Computed values

At the HSE06 level, rhombohedral As3S6Sc (space group R-3, No. 148) shows a drain-induced barrier lowering of the n-type transistor of 112 mV/V, a mobility of electrons along the channel of 15.9 cm²/(V s), a rate at which polar phonons scatter the channel's electrons of 165.9 per ps and a subthreshold swing of the n-type transistor of 77 mV per decade.